Relaxed structures from a DFT study of W on Si's site at the Si core of the basal 90° Shockley partial in SiC (P63mc)

They can include metastable forms and reference structures, such as a clean host or a free molecule. Learned potentials proposed many of the starting structures, and made any amorphous part.

The defect in the dipole's cell (C448Si447W, net moment 2 μB), relaxed in r2SCAN:
896
Lattice="19.5527 -20.1928 -1.5565 17.7566 20.1928 1.5522 0 0 12.3107" pbc="T T T"
Si 8.973 -2.385 -0.185
C 14.139 -10.446 -0.124
C 8.888 -5.503 -0.063
C 17.581 -17.968 -0.014
Si 19.373 -17.347 -0.011
C 19.46 -15.456 -0.013
Si 15.941 -14.801 -0.013
Si 21.248 -14.827 -0.012
C 15.971 -12.909 -0.012
C 21.293 -12.924 -0.015
Si 14.193 -12.305 -0.031
Si 19.524 -12.293 -0.014
Si 24.857 -12.31 -0.02
C 19.553 -10.399 -0.023
C 24.872 -10.398 -0.015
Si 12.396 -9.791 -0.037
Si 17.783 -9.766 -0.026
Si 23.091 -9.756 -0.013
Si 28.436 -9.76 -0.016
C 12.407 -7.914 -0.024
C 17.727 -7.871 -0.01
C 23.08 -7.844 -0.01
C 28.444 -7.831 -0.009
Si 8.88 -7.353 -0.036
Si 14.16 -7.25 -0.028
Si 19.496 -7.238 -0.01
Si 24.861 -7.198 -0.009
Si 30.236 -7.206 -0.017
C 14.121 -5.378 -0.021
C 19.44 -5.347 -0.008
C 24.831 -5.286 -0.003
C 30.262 -5.289 -0.021
Si 10.643 -4.885 -0.02
Si 5.407 -4.812 -0.021
Si 15.874 -4.739 -0.008
Si 21.205 -4.704 -0.01
Si 32.082 -4.69 -0.011
Si 26.62 -4.618 0.031
C 10.652 -3.054 -0.01
C 5.49 -2.926 -0.019
C 15.774 -2.849 0
C 21.088 -2.809 -0.012
C 32.164 -2.785 -0.016
Si 3.79 -2.239 0.011
Si 13.987 -2.249 0.001
Si 19.268 -2.193 -0.007
Si 24.642 -2.116 0.012
Si 30.376 -2.109 -0.029
C 13.784 -0.362 0.026
C 19.056 -0.309 -0.004
C 36.012 -0.305 -0.006
C 26.565 -2.684 0.092
C 4.055 -0.346 0.071
Si 5.932 0.243 0.122
Si 11.99 0.232 0.07
Si 27.168 0.535 0.372
Si 9.405 0.206 1.202
C 8.071 -3.027 1.362
Si 25.077 0.534 1.404
C 8.968 2.097 1.413
C 20.233 -17.982 1.533
C 22.123 -15.468 1.529
C 16.81 -15.436 1.527
Si 23.923 -14.852 1.522
Si 18.595 -14.822 1.527
C 13.324 -12.887 1.528
C 18.647 -12.935 1.527
C 23.959 -12.94 1.521
Si 16.883 -12.313 1.527
Si 22.186 -12.297 1.525
C 11.544 -10.409 1.526
C 16.996 -10.446 1.527
C 22.202 -10.396 1.527
C 27.543 -10.408 1.522
Si 9.765 -9.807 1.523
W 15.09 -9.764 1.527
Si 20.423 -9.762 1.528
Si 25.765 -9.754 1.525
C 9.762 -7.942 1.511
C 20.396 -7.862 1.529
C 25.765 -7.832 1.529
C 15.059 -7.74 1.524
Si 11.528 -7.324 1.525
Si 16.84 -7.225 1.528
Si 22.172 -7.225 1.529
Si 27.551 -7.188 1.534
C 6.255 -5.456 1.515
C 11.508 -5.462 1.528
C 16.785 -5.344 1.531
C 22.121 -5.33 1.531
C 27.559 -5.268 1.547
Si 8.028 -4.877 1.457
Si 13.239 -4.777 1.529
Si 18.536 -4.712 1.531
Si 23.894 -4.675 1.533
Si 29.386 -4.656 1.533
C 2.889 -2.872 1.541
C 13.166 -2.888 1.541
C 18.418 -2.822 1.534
C 23.777 -2.781 1.536
C 29.456 -2.76 1.533
Si 6.372 -2.358 1.526
Si 11.394 -2.307 1.526
Si 16.611 -2.211 1.541
Si 21.939 -2.174 1.533
Si 33.118 -2.175 1.527
C 21.692 -0.292 1.53
C 33.362 -0.283 1.501
Si 19.893 0.33 1.54
Si 35.163 0.334 1.524
Si 29.926 0.392 1.524
C 14.382 2.181 1.55
C 19.724 2.222 1.542
Si 5.183 2.796 1.544
Si 10.753 2.759 1.515
Si 16.153 2.824 1.545
Si 21.468 2.866 1.54
Si 31.858 2.89 1.544
C 5.251 4.697 1.535
C 10.689 4.661 1.53
C 16.067 4.714 1.542
C 21.395 4.75 1.545
C 31.92 4.777 1.541
Si 7.059 5.308 1.508
Si 12.47 5.317 1.539
Si 17.837 5.356 1.542
Si 28.424 5.455 1.548
C 7.081 7.23 1.526
C 12.445 7.228 1.54
C 17.797 7.251 1.543
C 23.116 7.282 1.547
C 28.424 7.321 1.542
Si 10.656 7.855 1.537
Si 16.013 7.87 1.543
Si 21.339 7.887 1.544
Si 26.648 7.915 1.548
C 10.66 9.773 1.541
C 16.006 9.765 1.544
C 21.326 9.765 1.542
C 26.637 9.776 1.537
Si 14.23 10.402 1.544
Si 19.556 10.396 1.543
Si 24.862 10.383 1.54
C 14.252 12.309 1.547
C 19.57 12.287 1.544
C 24.863 12.251 1.535
Si 16.04 12.929 1.546
Si 21.345 12.899 1.542
C 16.096 14.823 1.549
C 21.388 14.78 1.543
Si 17.892 15.449 1.549
Si 27.662 -2.094 1.607
C 11.154 -0.418 1.592
C 1.345 -0.318 1.551
C 16.392 -0.327 1.558
Si 3.153 0.302 1.567
Si 14.57 0.288 1.582
C 3.355 2.193 1.551
C 30.083 2.285 1.558
C 24.909 2.385 1.551
Si 26.661 2.99 1.602
C 26.663 4.845 1.574
Si 23.145 5.404 1.551
C 18.006 17.345 1.555
Si 16.257 17.993 1.552
C 28.156 -0.241 1.737
C 6.745 -0.522 1.758
C 8.277 -0.526 2.471
Si 8.807 -2.357 2.905
Si 8.879 -7.34 3.045
C 8.877 -5.479 3.02
Si 10.616 -4.83 3.049
Si 24.683 -2.12 3.044
C 30.82 -0.251 3.015
C 24.409 -0.237 3.001
Si 22.553 0.36 3.049
Si 7.942 2.72 2.971
C 7.956 4.643 3.026
C 17.576 -17.967 3.066
Si 19.369 -17.346 3.071
C 19.457 -15.455 3.07
Si 15.951 -14.788 3.068
Si 21.246 -14.825 3.067
C 15.978 -12.901 3.068
C 21.292 -12.924 3.066
Si 14.196 -12.308 3.088
Si 19.523 -12.293 3.068
Si 24.86 -12.312 3.058
C 19.552 -10.399 3.078
C 24.873 -10.399 3.064
Si 12.399 -9.796 3.087
Si 17.782 -9.768 3.082
Si 23.092 -9.757 3.067
Si 28.435 -9.76 3.064
C 12.414 -7.925 3.063
C 17.726 -7.872 3.067
C 23.08 -7.845 3.068
C 28.444 -7.83 3.074
Si 14.163 -7.252 3.077
Si 19.495 -7.239 3.069
Si 24.862 -7.199 3.068
Si 30.236 -7.206 3.075
C 14.125 -5.379 3.075
C 19.438 -5.349 3.071
C 24.834 -5.289 3.069
C 30.264 -5.289 3.084
Si 5.408 -4.818 3.064
Si 15.874 -4.737 3.071
Si 21.203 -4.706 3.071
Si 32.089 -4.698 3.074
Si 26.623 -4.621 3.076
C 5.495 -2.94 3.072
C 10.574 -2.934 3.056
C 15.77 -2.845 3.078
C 21.082 -2.814 3.071
C 32.184 -2.803 3.079
C 26.573 -2.688 3.078
Si 3.785 -2.248 3.08
Si 13.978 -2.242 3.086
Si 19.265 -2.194 3.075
Si 30.414 -2.113 3.07
C 3.973 -0.35 3.11
C 13.699 -0.361 3.14
C 19.046 -0.311 3.073
C 36.002 -0.303 3.075
Si 5.766 0.24 3.146
Si 0.505 0.319 3.093
Si 17.246 0.314 3.086
Si 32.564 0.358 3.052
C 6.069 2.131 3.067
C 11.662 2.122 3.086
C 17.07 2.207 3.082
C 22.353 2.247 3.081
C 32.711 2.253 3.076
C 27.525 2.375 3.149
Si 2.489 2.829 3.093
Si 13.453 2.784 3.089
Si 18.824 2.845 3.079
Si 24.069 2.929 3.101
Si 34.487 2.867 3.076
Si 29.276 2.996 3.093
C 13.377 4.683 3.08
C 18.74 4.731 3.081
C 24.029 4.801 3.101
C 29.298 4.848 3.083
Si 9.76 5.28 3.064
Si 15.157 5.336 3.082
Si 20.499 5.374 3.082
Si 25.781 5.444 3.107
Si 31.067 5.43 3.082
C 9.76 7.209 3.075
C 15.122 7.24 3.082
C 20.461 7.263 3.082
C 25.767 7.31 3.091
Si 7.981 7.864 3.069
Si 13.334 7.861 3.081
Si 18.682 7.879 3.081
Si 23.991 7.903 3.086
Si 29.308 7.919 3.082
C 13.333 9.768 3.083
C 18.67 9.765 3.082
C 23.979 9.77 3.08
Si 11.554 10.42 3.081
Si 16.898 10.399 3.082
Si 22.208 10.39 3.081
C 11.57 12.343 3.085
C 16.918 12.297 3.084
C 22.214 12.27 3.08
Si 18.699 12.918 3.084
Si 23.988 12.868 3.073
Si 13.367 12.951 3.084
C 18.753 14.807 3.087
C 13.413 14.851 3.085
Si 20.538 15.427 3.084
Si 15.223 15.466 3.087
C 15.329 17.365 3.088
Si 18.912 17.978 3.095
C 14.141 -10.45 3.178
Si 11.82 0.223 3.187
Si 27.875 0.562 3.443
Si 8.338 0.215 4.293
C 8.056 -3.006 4.495
Si 29.97 0.537 4.472
C 8.796 2.083 4.502
C 20.233 -17.981 4.608
Si 22.039 -17.361 4.611
C 22.122 -15.466 4.604
C 16.806 -15.437 4.607
Si 18.586 -14.812 4.607
Si 23.922 -14.85 4.597
C 13.311 -12.911 4.623
C 18.625 -12.914 4.605
C 23.959 -12.939 4.598
Si 16.858 -12.281 4.607
Si 22.185 -12.296 4.604
C 11.523 -10.414 4.62
C 16.863 -10.395 4.608
C 22.204 -10.395 4.609
C 27.543 -10.409 4.6
Si 9.756 -9.809 4.606
Si 15.079 -9.774 4.64
Si 20.427 -9.761 4.612
Si 25.765 -9.753 4.603
C 9.76 -7.945 4.585
C 15.059 -7.888 4.606
C 20.398 -7.859 4.608
C 25.764 -7.83 4.608
Si 11.523 -7.32 4.592
Si 16.824 -7.255 4.605
Si 22.174 -7.222 4.608
Si 27.547 -7.178 4.613
C 6.255 -5.462 4.597
C 11.504 -5.455 4.584
C 16.771 -5.369 4.608
C 22.128 -5.324 4.609
C 27.536 -5.244 4.625
Si 8.019 -4.867 4.556
Si 13.242 -4.784 4.609
Si 18.527 -4.724 4.609
Si 23.906 -4.668 4.607
Si 29.34 -4.605 4.609
C 2.891 -2.866 4.621
C 13.178 -2.907 4.616
C 18.411 -2.831 4.612
C 23.811 -2.766 4.599
C 29.338 -2.631 4.605
Si 11.412 -2.359 4.627
Si 6.375 -2.299 4.608
Si 16.611 -2.213 4.617
Si 21.951 -2.172 4.603
Si 33.129 -2.176 4.609
C 1.361 -0.318 4.641
C 16.405 -0.327 4.624
C 21.692 -0.292 4.58
C 33.362 -0.284 4.607
Si 14.595 0.29 4.64
Si 19.891 0.33 4.602
Si 35.16 0.335 4.617
Si 25.118 0.386 4.6
C 3.369 2.188 4.635
C 14.398 2.183 4.623
C 19.719 2.222 4.617
C 24.956 2.284 4.632
C 30.141 2.388 4.622
Si 10.683 2.686 4.598
Si 5.203 2.782 4.628
Si 16.161 2.827 4.621
Si 21.461 2.866 4.617
Si 31.892 2.933 4.618
C 10.655 4.621 4.61
C 5.258 4.687 4.615
C 16.072 4.716 4.619
C 21.392 4.751 4.621
C 26.661 4.832 4.649
C 31.94 4.805 4.62
Si 7.066 5.295 4.588
Si 12.453 5.297 4.616
Si 17.84 5.357 4.62
Si 23.139 5.416 4.627
Si 28.424 5.445 4.632
C 7.084 7.222 4.604
C 12.437 7.217 4.618
C 17.799 7.252 4.62
C 23.112 7.29 4.624
C 28.424 7.314 4.623
Si 10.654 7.855 4.614
Si 16.014 7.871 4.62
Si 21.337 7.89 4.622
Si 26.648 7.913 4.627
C 10.66 9.773 4.618
C 16.007 9.766 4.621
C 21.324 9.767 4.62
C 26.637 9.774 4.617
Si 14.23 10.405 4.621
Si 19.555 10.397 4.621
Si 24.863 10.384 4.617
C 14.251 12.312 4.623
C 19.569 12.286 4.622
C 24.864 12.255 4.612
Si 16.04 12.93 4.623
Si 21.344 12.898 4.62
C 16.096 14.824 4.625
C 21.387 14.779 4.621
Si 17.892 15.451 4.626
C 18.004 17.348 4.632
Si 16.254 17.993 4.63
Si 27.38 -2.065 4.674
C 6.593 -0.402 4.688
Si 3.18 0.297 4.667
Si 26.667 2.971 4.676
C 11.022 -0.531 4.836
C 26.893 -0.234 4.799
C 9.48 -0.552 5.513
Si 8.972 -2.385 5.97
C 17.581 -17.967 6.142
Si 19.372 -17.343 6.147
C 19.457 -15.45 6.145
Si 15.939 -14.797 6.145
Si 21.246 -14.824 6.144
C 15.969 -12.906 6.144
C 21.287 -12.921 6.142
Si 14.202 -12.28 6.148
Si 19.515 -12.288 6.144
Si 24.858 -12.31 6.136
C 19.527 -10.395 6.145
C 24.873 -10.398 6.143
Si 12.421 -9.791 6.147
Si 17.747 -9.764 6.146
Si 23.093 -9.755 6.145
Si 28.436 -9.76 6.139
C 12.409 -7.916 6.137
C 17.722 -7.871 6.145
C 23.08 -7.844 6.147
C 28.444 -7.831 6.146
Si 8.878 -7.352 6.121
Si 14.168 -7.279 6.145
Si 19.492 -7.24 6.146
Si 24.861 -7.198 6.147
Si 30.236 -7.206 6.138
C 8.886 -5.503 6.093
C 14.127 -5.401 6.147
C 19.437 -5.349 6.147
C 30.262 -5.289 6.134
Si 10.64 -4.885 6.137
Si 5.407 -4.812 6.134
Si 15.873 -4.746 6.148
Si 21.203 -4.705 6.146
Si 32.083 -4.69 6.144
C 10.65 -3.053 6.146
C 5.49 -2.926 6.136
C 21.086 -2.81 6.144
C 32.165 -2.785 6.139
Si 19.266 -2.196 6.15
Si 30.376 -2.109 6.127
C 24.232 -0.261 6.104
C 36.012 -0.305 6.15
C 30.643 -0.218 6.079
Si 22.489 0.351 6.129
Si 32.498 0.368 6.125
C 11.689 2.124 6.142
Si 7.954 2.723 6.09
C 7.959 4.646 6.125
Si 9.761 5.284 6.144
Si 7.981 7.864 6.146
C 14.198 -10.405 6.163
C 24.831 -5.286 6.152
Si 26.621 -4.618 6.186
C 15.773 -2.854 6.155
C 26.565 -2.684 6.247
Si 3.79 -2.239 6.166
Si 13.987 -2.248 6.159
Si 24.642 -2.116 6.167
C 13.784 -0.361 6.183
C 4.055 -0.346 6.226
C 19.055 -0.311 6.153
Si 11.99 0.232 6.226
Si 0.501 0.321 6.168
Si 17.241 0.313 6.166
C 6.1 2.14 6.184
C 17.067 2.206 6.162
C 22.344 2.246 6.152
C 32.699 2.253 6.155
C 27.512 2.351 6.228
Si 13.465 2.797 6.153
Si 18.824 2.842 6.159
Si 24.064 2.933 6.155
Si 29.266 2.942 6.176
Si 34.482 2.865 6.158
C 13.382 4.69 6.155
C 18.74 4.73 6.159
C 24.026 4.802 6.159
C 29.288 4.813 6.169
Si 15.16 5.34 6.156
Si 20.499 5.373 6.16
Si 25.78 5.441 6.181
Si 31.058 5.411 6.167
C 9.761 7.211 6.152
C 15.124 7.241 6.158
C 20.461 7.262 6.16
C 25.766 7.308 6.167
Si 13.335 7.86 6.156
Si 18.682 7.878 6.16
Si 23.99 7.903 6.163
Si 29.302 7.915 6.165
C 13.335 9.766 6.158
C 18.67 9.765 6.16
C 23.978 9.769 6.157
Si 11.557 10.415 6.158
Si 16.897 10.399 6.16
Si 22.207 10.39 6.158
C 11.576 12.332 6.163
C 16.918 12.298 6.162
C 22.214 12.27 6.158
Si 13.37 12.948 6.164
Si 18.698 12.918 6.161
Si 23.988 12.866 6.153
C 13.419 14.847 6.167
C 18.753 14.809 6.164
Si 20.539 15.43 6.163
Si 15.226 15.465 6.166
C 15.336 17.363 6.169
Si 18.914 17.979 6.175
Si 5.932 0.243 6.278
Si 27.168 0.535 6.527
Si 9.405 0.206 7.357
C 8.07 -3.027 7.518
Si 8.026 -4.876 7.612
Si 25.077 0.534 7.56
C 8.968 2.097 7.568
C 20.233 -17.981 7.688
C 22.122 -15.466 7.684
C 16.807 -15.434 7.682
Si 23.922 -14.851 7.677
Si 18.586 -14.809 7.682
C 13.321 -12.889 7.683
C 18.624 -12.912 7.682
C 23.957 -12.939 7.677
Si 16.857 -12.281 7.682
Si 22.182 -12.295 7.681
C 11.539 -10.413 7.681
C 16.861 -10.397 7.682
C 22.197 -10.394 7.682
C 27.545 -10.408 7.678
Si 9.763 -9.809 7.679
Si 15.083 -9.776 7.682
Si 20.414 -9.761 7.683
Si 25.767 -9.754 7.68
C 9.76 -7.943 7.666
C 15.063 -7.891 7.68
C 20.394 -7.861 7.684
C 25.766 -7.831 7.685
Si 11.525 -7.324 7.68
Si 16.825 -7.255 7.684
Si 22.17 -7.225 7.685
Si 27.552 -7.187 7.69
C 6.254 -5.456 7.671
C 11.506 -5.462 7.684
C 16.772 -5.369 7.687
C 22.12 -5.33 7.686
C 27.559 -5.268 7.702
Si 13.239 -4.783 7.684
Si 18.527 -4.725 7.687
Si 23.894 -4.675 7.689
Si 29.386 -4.656 7.688
C 2.889 -2.872 7.697
C 13.166 -2.892 7.696
C 18.412 -2.831 7.689
C 23.776 -2.781 7.691
C 29.456 -2.76 7.688
Si 6.371 -2.358 7.681
Si 11.394 -2.308 7.681
Si 16.61 -2.214 7.696
Si 21.939 -2.174 7.688
Si 33.119 -2.175 7.682
C 11.154 -0.418 7.747
C 1.346 -0.318 7.707
C 16.391 -0.329 7.713
C 21.692 -0.292 7.685
C 33.362 -0.283 7.656
Si 3.153 0.302 7.723
Si 14.57 0.289 7.738
Si 19.893 0.329 7.695
Si 35.163 0.334 7.68
Si 29.926 0.392 7.68
C 3.355 2.193 7.707
C 14.382 2.181 7.705
C 19.724 2.221 7.697
C 30.083 2.285 7.714
C 24.909 2.385 7.707
Si 5.184 2.796 7.7
Si 10.753 2.759 7.67
Si 16.154 2.824 7.701
Si 21.467 2.865 7.695
Si 31.859 2.888 7.7
C 5.251 4.697 7.691
C 10.689 4.661 7.686
C 16.067 4.714 7.697
C 21.394 4.75 7.7
C 26.661 4.844 7.729
C 31.922 4.772 7.701
Si 7.059 5.308 7.664
Si 12.47 5.317 7.694
Si 17.837 5.356 7.698
Si 23.144 5.403 7.706
Si 28.422 5.454 7.704
C 7.081 7.23 7.682
C 12.445 7.228 7.696
C 17.797 7.251 7.698
C 23.115 7.282 7.702
C 28.418 7.318 7.7
Si 10.657 7.855 7.693
Si 16.013 7.871 7.698
Si 21.339 7.887 7.699
Si 26.644 7.914 7.705
C 10.66 9.773 7.697
C 16.006 9.765 7.699
C 21.324 9.765 7.697
C 26.63 9.775 7.697
Si 14.23 10.402 7.699
Si 19.555 10.396 7.698
Si 24.858 10.383 7.697
C 14.252 12.309 7.702
C 19.57 12.287 7.699
C 24.861 12.251 7.691
Si 16.04 12.929 7.702
Si 21.345 12.899 7.697
C 16.096 14.823 7.704
C 21.388 14.78 7.698
Si 17.892 15.449 7.705
C 18.006 17.345 7.711
Si 16.257 17.993 7.707
Si 27.662 -2.094 7.763
Si 26.66 2.989 7.758
C 6.745 -0.522 7.913
C 28.156 -0.241 7.893
C 8.276 -0.526 8.626
Si 8.806 -2.356 9.06
Si 7.943 2.72 9.127
C 17.576 -17.966 9.221
Si 19.368 -17.342 9.224
C 19.454 -15.449 9.222
Si 15.95 -14.784 9.222
Si 21.244 -14.823 9.221
C 15.976 -12.898 9.222
C 21.285 -12.921 9.22
Si 14.204 -12.282 9.219
Si 19.514 -12.288 9.221
Si 24.86 -12.311 9.213
C 14.2 -10.408 9.202
C 19.526 -10.395 9.221
C 24.874 -10.399 9.217
Si 12.424 -9.796 9.214
Si 17.746 -9.765 9.22
Si 23.093 -9.756 9.219
Si 28.436 -9.76 9.22
C 12.415 -7.926 9.213
C 17.721 -7.873 9.223
C 23.081 -7.845 9.222
C 28.444 -7.83 9.229
Si 8.877 -7.339 9.199
Si 14.17 -7.28 9.215
Si 19.491 -7.241 9.223
Si 24.862 -7.199 9.223
Si 30.236 -7.206 9.231
C 8.875 -5.479 9.174
C 14.13 -5.402 9.218
C 19.436 -5.351 9.226
C 24.834 -5.289 9.224
C 30.264 -5.289 9.239
Si 5.407 -4.818 9.22
Si 10.614 -4.829 9.203
Si 15.873 -4.744 9.225
Si 21.201 -4.707 9.225
Si 32.089 -4.698 9.23
Si 26.624 -4.621 9.231
C 5.495 -2.94 9.228
C 10.572 -2.934 9.21
C 15.769 -2.85 9.233
C 21.08 -2.815 9.226
C 32.184 -2.803 9.234
C 26.573 -2.688 9.234
Si 3.785 -2.248 9.236
Si 13.978 -2.241 9.238
Si 19.263 -2.198 9.229
Si 24.683 -2.12 9.2
Si 30.414 -2.113 9.225
C 19.045 -0.314 9.228
C 30.821 -0.251 9.17
C 36.002 -0.303 9.231
C 24.409 -0.238 9.156
Si 0.505 0.32 9.249
Si 17.246 0.314 9.24
Si 22.553 0.36 9.204
Si 32.565 0.357 9.207
C 6.07 2.131 9.222
C 11.662 2.122 9.241
C 17.07 2.206 9.237
C 22.352 2.246 9.236
C 32.712 2.25 9.232
Si 2.489 2.83 9.248
Si 13.453 2.785 9.245
Si 18.824 2.845 9.234
Si 34.486 2.869 9.232
Si 29.276 2.995 9.248
C 7.956 4.642 9.181
C 13.377 4.683 9.236
C 18.74 4.731 9.236
C 29.298 4.846 9.238
Si 9.76 5.28 9.22
Si 15.157 5.337 9.237
Si 20.499 5.374 9.238
Si 31.068 5.43 9.237
C 9.761 7.209 9.23
C 15.122 7.24 9.237
C 20.461 7.263 9.238
C 25.763 7.309 9.246
Si 7.982 7.864 9.225
Si 13.334 7.861 9.237
Si 18.682 7.879 9.237
Si 23.988 7.903 9.241
Si 29.304 7.915 9.237
C 13.333 9.768 9.238
C 18.67 9.765 9.237
C 23.974 9.769 9.235
Si 11.555 10.42 9.236
Si 16.897 10.399 9.238
Si 22.205 10.39 9.236
C 11.57 12.343 9.24
C 16.918 12.297 9.24
C 22.213 12.27 9.235
Si 18.698 12.918 9.239
Si 23.986 12.869 9.229
Si 13.367 12.951 9.239
C 18.753 14.807 9.242
C 13.413 14.851 9.241
Si 20.538 15.427 9.24
Si 15.223 15.466 9.242
C 15.33 17.364 9.244
C 3.973 -0.35 9.265
C 13.699 -0.36 9.294
Si 5.766 0.24 9.301
Si 11.82 0.223 9.342
C 27.525 2.374 9.304
Si 24.069 2.929 9.256
C 24.027 4.8 9.256
Si 25.779 5.443 9.262
Si 18.912 17.978 9.25
Si 27.875 0.562 9.599
Si 8.338 0.214 10.448
Si 29.97 0.537 10.628
C 13.311 -12.911 10.746
C 11.523 -10.414 10.741
Si 9.756 -9.809 10.746
Si 15.079 -9.774 10.725
C 9.76 -7.945 10.737
Si 11.523 -7.32 10.74
C 11.504 -5.454 10.734
Si 8.019 -4.867 10.711
C 8.056 -3.006 10.651
C 21.692 -0.292 10.735
C 8.796 2.082 10.658
Si 7.066 5.295 10.743
C 20.233 -17.981 10.761
Si 22.039 -17.361 10.765
C 22.122 -15.466 10.758
C 16.806 -15.437 10.76
Si 18.586 -14.812 10.762
Si 23.922 -14.85 10.751
C 18.625 -12.914 10.762
C 23.959 -12.939 10.751
Si 16.858 -12.28 10.762
Si 22.185 -12.296 10.756
C 16.863 -10.395 10.761
C 22.204 -10.395 10.755
C 27.543 -10.409 10.755
Si 20.427 -9.761 10.754
Si 25.765 -9.753 10.758
C 15.059 -7.888 10.756
C 20.398 -7.859 10.76
C 25.764 -7.83 10.763
Si 16.824 -7.255 10.762
Si 22.174 -7.222 10.761
Si 27.547 -7.178 10.768
C 6.255 -5.462 10.752
C 16.771 -5.369 10.765
C 22.128 -5.324 10.763
C 27.536 -5.244 10.781
Si 13.242 -4.783 10.751
Si 18.527 -4.724 10.765
Si 23.906 -4.668 10.762
Si 29.34 -4.605 10.764
C 2.891 -2.866 10.776
C 13.178 -2.907 10.764
C 18.411 -2.831 10.768
C 23.811 -2.766 10.754
C 29.338 -2.631 10.761
Si 11.411 -2.359 10.78
Si 6.376 -2.299 10.764
Si 16.611 -2.213 10.771
Si 21.951 -2.172 10.758
Si 33.129 -2.176 10.765
Si 27.38 -2.065 10.829
C 6.593 -0.403 10.843
C 1.361 -0.319 10.796
C 16.405 -0.327 10.778
C 33.362 -0.284 10.762
Si 3.18 0.297 10.822
Si 14.595 0.29 10.795
Si 19.891 0.33 10.756
Si 35.16 0.335 10.772
Si 25.117 0.386 10.755
C 3.369 2.188 10.789
C 14.398 2.183 10.778
C 19.719 2.222 10.771
C 24.956 2.284 10.788
C 30.141 2.387 10.777
Si 10.683 2.686 10.754
Si 5.204 2.782 10.783
Si 16.161 2.827 10.776
Si 21.461 2.866 10.772
Si 31.893 2.931 10.772
Si 26.666 2.97 10.831
C 10.656 4.621 10.765
C 5.258 4.687 10.77
C 16.072 4.716 10.775
C 21.391 4.751 10.776
C 26.659 4.831 10.804
C 31.942 4.801 10.772
Si 12.453 5.297 10.771
Si 17.84 5.358 10.775
Si 23.138 5.416 10.783
Si 28.422 5.443 10.786
C 7.084 7.222 10.759
C 12.437 7.217 10.773
C 17.799 7.252 10.776
C 23.111 7.29 10.78
C 28.418 7.311 10.776
Si 10.654 7.855 10.77
Si 16.014 7.871 10.775
Si 21.336 7.89 10.777
Si 26.644 7.913 10.78
C 10.66 9.773 10.774
C 16.007 9.766 10.776
C 21.323 9.767 10.776
C 26.629 9.773 10.767
Si 14.23 10.405 10.776
Si 19.554 10.397 10.777
Si 24.859 10.384 10.77
C 14.251 12.312 10.778
C 19.569 12.286 10.778
C 24.862 12.255 10.766
Si 16.04 12.93 10.778
Si 21.344 12.898 10.775
C 16.096 14.824 10.781
C 21.387 14.779 10.777
Si 17.892 15.45 10.782
C 18.004 17.348 10.788
Si 16.254 17.993 10.785
C 11.023 -0.531 10.991
C 26.892 -0.234 10.954
C 9.481 -0.553 11.668
C 30.643 -0.218 12.235
Si 7.954 2.723 12.246
C 24.232 -0.262 12.259
Si 0.501 0.321 12.322
Si 17.241 0.314 12.321
Si 22.488 0.351 12.285
Si 32.497 0.368 12.28
C 6.1 2.14 12.339
C 11.689 2.123 12.297
C 17.067 2.206 12.317
C 22.344 2.246 12.307
C 32.699 2.253 12.311
Si 13.465 2.796 12.308
Si 18.824 2.842 12.314
Si 24.064 2.933 12.31
Si 29.266 2.942 12.331
Si 34.482 2.865 12.313
C 7.959 4.646 12.281
C 13.382 4.69 12.311
C 18.74 4.73 12.315
C 24.026 4.802 12.314
C 29.288 4.813 12.323
Si 9.761 5.284 12.299
Si 15.16 5.34 12.312
Si 20.499 5.373 12.316
Si 25.78 5.441 12.336
Si 31.058 5.411 12.308
C 9.761 7.211 12.307
C 15.124 7.241 12.313
C 20.461 7.262 12.316
C 25.766 7.308 12.323
Si 7.981 7.864 12.301
Si 13.335 7.86 12.311
Si 18.682 7.878 12.315
Si 23.99 7.903 12.318
Si 29.302 7.915 12.31
C 13.335 9.765 12.313
C 18.67 9.765 12.315
C 23.978 9.769 12.312
Si 11.557 10.415 12.314
Si 16.897 10.399 12.316
Si 22.207 10.39 12.314
C 11.576 12.332 12.318
C 16.918 12.298 12.317
C 22.214 12.269 12.313
Si 13.37 12.948 12.319
Si 18.698 12.918 12.317
Si 23.988 12.866 12.308
C 13.419 14.847 12.323
C 18.753 14.809 12.319
Si 20.539 15.43 12.318
Si 15.226 15.465 12.321
C 15.336 17.363 12.324
Si 18.914 17.979 12.33
C 27.512 2.351 12.383
